the product complex of the gas-phase protolysis RuCp2 + CH3SH → Ru(CH3S)Cp + CpH, singlet
functional: ωB97X-D3(BJ)
Ru-C distance (bond that the reaction breaks): 2.12 Å
Ru-C Mayer bond order (bond that the reaction breaks): 2.42
H-S distance (bond that the reaction breaks): 2.49 Å
H-S Mayer bond order (bond that the reaction breaks): 0.00
Ru-S distance (bond that the reaction forms): 2.39 Å
Ru-S Mayer bond order (bond that the reaction forms): 0.87

transition state of the gas-phase reaction Ru(cyclo[CHCHCHCHN])(EtCp) + Si(OH)3(Si(OH)3) → Ru(cyclo[CHCHCHCHN])(Si(OH)3) + Si(OH)3(cyclo[C(CH2CH3)CHCHCHCH]), singlet path, step 1 of 2; second reactant: a molecular model of an oxygen vacancy, which is an Si-Si bond; surface modeled: silica
functional: ωB97X-D3(BJ)
Ru-C distance (bond that the reaction breaks): 2.10 Å
Ru-C Mayer bond order (bond that the reaction breaks): 2.79
Si-Si distance (bond that the reaction breaks): 2.46 Å
Si-Si Mayer bond order (bond that the reaction breaks): 0.68
Ru-Si distance (bond that the reaction forms): 2.80 Å
Ru-Si Mayer bond order (bond that the reaction forms): 0.35